DFT results

According to GGA-PBEsol, Cs2HfSe3 (cesium hafnium selenide) [Cmcm, #63] has a lowest optical phonon at the zone centre (negative if imaginary) of 27.48 cm⁻¹, a mean electronic relative permittivity of 5.127 and a long-wavelength refractive index (mean over directions) of 2.264.
According to GGA-PBEsol, SrAgI5Br [P1, #1] has a lowest optical phonon at the zone centre (negative if imaginary) of 23.84 cm⁻¹.
According to r²SCAN, HfGeO4 [Pmn21] has a lowest optical phonon at the zone centre (negative if imaginary) of 93.19 cm⁻¹.
According to LDA, cinnabar-phase CdTe (uniaxially strained by -0.5% along [1-100]) has a lowest optical phonon at the zone centre (negative if imaginary) of 25.33 cm⁻¹.
According to r²SCAN, Ge5Sn [I-4m2, #119] has a lowest optical phonon at the zone centre (negative if imaginary) of 62.32 cm⁻¹, a mean lattice thermal conductivity at 300 K of 28.91 W/(m K), a lattice thermal conductivity across the c axis at 300 K of 31.16 W/(m K), a lattice thermal conductivity along the c axis at 300 K of 24.42 W/(m K) and a mean lattice thermal conductivity at 300 K with a single isotope of each element of 31.75 W/(m K).
At the PET-OMat-S (machine-learned potential) level, PbZn3Se2Te2 [Cm, #8] shows a lowest optical phonon at the zone centre (negative if imaginary) of -93.45 cm⁻¹.
According to HSE, PtCoZnGa [F-43m] (remark: not the ground state) has a lowest optical phonon at the zone centre (negative if imaginary) of 134.2 cm⁻¹.
According to vdW-DF3-opt2, BaSrCa2Sb2O [I4mm, #107] has a lowest optical phonon at the zone centre (negative if imaginary) of 64.21 cm⁻¹.
According to SevenNet-0 (machine-learned potential), the Ta-Ni-Al compound TaNi4Al5 [P4/mmm, #123] has a lowest optical phonon at the zone centre (negative if imaginary) of 56.23 cm⁻¹.
According to PET-MAD-S 1.6+D3(BJ) (machine-learned potential), Ga4TeS3 [P3m1, #156] (under biaxial strain of -1.5% in the (0001) plane) has a lowest optical phonon at the zone centre (negative if imaginary) of 21.85 cm⁻¹.
At the HSE level, CuAgCoBr4 (copper silver cobalt bromide) [I-4, #82] (+3% uniaxial deformation along [110], cell otherwise fixed) shows a lowest optical phonon at the zone centre (negative if imaginary) of 36.02 cm⁻¹.
At the HSE level, the W-Ir-Ni compound W2IrNi [Pmm2, #25] (uniaxially strained by -3% along [100]) shows a lowest optical phonon at the zone centre (negative if imaginary) of 88.20 cm⁻¹.
At the PET-MAD-S 1.6 (machine-learned potential) level, VB3 [R-3m] shows a lowest optical phonon at the zone centre (negative if imaginary) of 348.4 cm⁻¹.
At the r²SCAN level, In2AlN3 (indium aluminum nitride) [P-3m1, #164] shows a lowest optical phonon at the zone centre (negative if imaginary) of 115.9 cm⁻¹, a mean lattice thermal conductivity at 300 K of 8.203 W/(m K), a lattice thermal conductivity across the c axis at 300 K of 7.814 W/(m K), a lattice thermal conductivity along the c axis at 300 K of 8.981 W/(m K) and a mean lattice thermal conductivity at 300 K with a single isotope of each element of 8.209 W/(m K).
According to r²SCAN, Na3LuF6 (sodium lutetium fluoride) [R3, #146] has a lowest optical phonon at the zone centre (negative if imaginary) of 132.6 cm⁻¹.
According to PET-MAD-S 1.6 (machine-learned potential), BaSnSSe [Pmm2, #25] has a lowest optical phonon at the zone centre (negative if imaginary) of -99.81 cm⁻¹.
At the LDA level, Cs2Li4Br5Cl [I-42m, #121] shows a lowest optical phonon at the zone centre (negative if imaginary) of 54.09 cm⁻¹.
According to PET-OMAD-S (machine-learned potential), the Zr-V-Sn compound ZrVSn [P4/nmm, #129] has a lowest optical phonon at the zone centre (negative if imaginary) of 74.93 cm⁻¹.
At the r²SCAN level, KIrS2 (potassium iridium sulfide) [R-3m, #166] shows a lowest optical phonon at the zone centre (negative if imaginary) of 110.4 cm⁻¹, a mean electronic relative permittivity of 7.843 and a long-wavelength refractive index (mean over directions) of 2.801.
At the HSE level, the La-Pd-Au-Zn compound LaPdAuZn [R3m, #160] (in the LaPdCuZn lattice) shows a lowest optical phonon at the zone centre (negative if imaginary) of 84.10 cm⁻¹.
At the MACE-MPA-0 (machine-learned potential) level, the Mg-Rh-Ga compound Mg3RhGa2 [Immm, #71] (remark: doubtful: it relaxed to a cell whose proportions differ from the given one's by over 8%) shows a lowest optical phonon at the zone centre (negative if imaginary) of 68.60 cm⁻¹.
According to HSE12s, the Ta-Ir compound TaIr [Cmmm, #65] has a lowest optical phonon at the zone centre (negative if imaginary) of 47.53 cm⁻¹.
At the HSE level, Sr3BiBr3 (strontium bismuth bromide) [Pm-3m, #221] shows a lowest optical phonon at the zone centre (negative if imaginary) of 38.98 cm⁻¹.
At the GGA-PBEsol level, Mg2Si2P3As [C2, #5] shows a lowest optical phonon at the zone centre (negative if imaginary) of 98.63 cm⁻¹.
According to GGA-PBEsol, BaMg2Sb2 (barium magnesium antimonide) [I4/mmm, #139] has a lowest optical phonon at the zone centre (negative if imaginary) of 55.06 cm⁻¹, a mean lattice thermal conductivity at 300 K of 1.700 W/(m K), a lattice thermal conductivity across the c axis at 300 K of 2.044 W/(m K), a lattice thermal conductivity along the c axis at 300 K of 1.012 W/(m K) and a mean lattice thermal conductivity at 300 K with a single isotope of each element of 1.787 W/(m K).
At the r²SCAN level, Li5Ni [P-62m] shows a lowest optical phonon at the zone centre (negative if imaginary) of 115.0 cm⁻¹.
At the r²SCAN level, GaAl3BAs5 [R3m, #160] (under biaxial strain of +0.75% in the (0001) plane) shows a lowest optical phonon at the zone centre (negative if imaginary) of 50.99 cm⁻¹.
According to PET-OMat-S+D3(BJ) (machine-learned potential), Mg2Zn2SSe3 [P3m1, #156] has a lowest optical phonon at the zone centre (negative if imaginary) of 37.75 cm⁻¹.
At the r2SCAN+rVV10 level, ZrPt2S2Te4 [P3m1] (+1.5% biaxial strain in the (0001) plane) shows a lowest optical phonon at the zone centre (negative if imaginary) of 25.05 cm⁻¹.
According to PET-MAD-S 1.6 (machine-learned potential), K2GeBr4 [C2/m, #12] (in the K2SnBr4 lattice) has a lowest optical phonon at the zone centre (negative if imaginary) of -79.82 cm⁻¹.
At the GGA-PBEsol level, Rb2LiYF6 (rubidium lithium yttrium fluoride) [Fm-3m, #225] shows a lowest optical phonon at the zone centre (negative if imaginary) of 61.10 cm⁻¹, a mean electronic relative permittivity of 2.275, a long-wavelength refractive index (mean over directions) of 1.508 and a birefringence (extraordinary less ordinary index) of 0.000.
According to HSE, the Sc-Au-Cd compound Sc4Au3Cd [R-3m, #166] (pressure: 3 GPa) has a lowest optical phonon at the zone centre (negative if imaginary) of 26.99 cm⁻¹.